Simulation summary

| formula | space group | system | theory | surface energy per unit area [J m⁻²] |
|---|---|---|---|---|
| orthorhombic Pd₃Ti₂ | Cmcm | (100) slab, 21.1 Å thick layer | r2SCAN | 2.0 |